First-principles data

A H interstitial defect in marcasite-type osmium ditelluride (at the chemical potential limit most favorable to the defect) was studied in r2SCAN with HSE06 band edges, where its energy of formation for net charge +1 with the electron chemical potential at the VBM equals 0.87 eV, its energy of formation for net charge 0 with the electron chemical potential at the VBM equals 1.98 eV and its energy of formation for net charge -1 with the electron chemical potential at the VBM equals 3.16 eV.
clinoenstatite-type magnesium metagermanate was studied in r2SCAN meta-GGA, where its ΔE<sub>f</sub> equals -2.35 eV per atom. In the lab, MgGeO3 (phase not stated) shows a formation enthalpy of -1208.3 kJ/mol (298 K).